First-principles data

Within RPBE on r²SCAN+rVV10 geometries, the RhAl/Al0.67Sc0.33N/RhAl stack in short circuit ((0001)-oriented wurtzite film, Rh-terminated (001) electrodes) (8 cation planes thick, ordered alloy with zigzag chains of the rarer cation, CsCl-type RhAl strained to fit the film, abrupt single-domain model, polarized from bottom to top, with one N moved from the film's outermost layer into the electrode at the bottom interface, one per 83 Å², neutral cell) (remark: not checked against measurements; the electrode is strained by up to 5.3%) is found to have an energy to remove that N from the film and insert it into the electrode of 3.53 eV.
a shorted capacitor of wurtzite Al0.67Sc0.33N (0001) between Ir-ended IrAl(001) electrodes (8 cation planes thick, ordered alloy with zigzag chains of the rarer cation, CsCl-type IrAl strained to fit the film, abrupt single-domain model, polarized from bottom to top, with one N moved from the film's outermost layer into the electrode at the top interface, one per 83 Å², neutral cell) was studied in r²SCAN+rVV10 (remark: not checked against measurements; the electrode is strained by up to 5.7%), where its energy to remove that N from the film and insert it into the electrode equals 4.16 eV, its Bader electron transfer from the defect to the bottom electrode atoms equals -0.06, its defect-induced change in total Bader electron population of the top electrode's host atoms equals -0.53, its Bader atomic charge of the relocated N equals -2.00 e and its depth of the relocated N measured from the electrode's first metal plane into the electrode equals 1.39 angstrom.